Compound, Case, Functional, Remark, Log10 of the rate constant in s⁻¹ (200 °C), Log10 of the rate constant in s⁻¹ (300 °C), Log10 of the rate constant in s⁻¹ (400 °C)
bulkward diffusion of B at C54-phase TiSi2(131) (Si/Ti termination), "axes a < b < c, 1.4 B atoms/nm², from its most stable site up to 2.15 Å deep to that 2.15 to 4.3 Å deep", r2SCAN+rVV10 + harmonic transition-state theory on rescaled rev-vdW-DF2 geometries and vibrations, not checked against measurements; the saddle leads to a state with a displaced host atom, -0.2, 2.1, 3.7